DFT results

Calculations on Ho2Fe12P7 (P-6) with GGA-PBE yield an E_form of -0.74 eV/atom.

Calculations on BaSrZr2O6 (Fm-3m) with GGA-PBEsol yield a m_e* of 0.49 m₀.

With PBE+D3(BJ), we obtain for AuGaO2 (P4mm, tetragonal) an average Fermi velocity of 2.212 10⁵ m/s.

Calculations on MgHf2O5 (Cmcm, orthorhombic) (at 5 gigapascals) with GGA-PBEsol yield a lattice parameter a of 3.904 Å, a unit-cell edge length b of 10.17 Å, a lattice parameter c of 10.23 Å, a density ρ of 7.549 g/cm³ and a ⟨d_NN⟩ of 1.993 Å.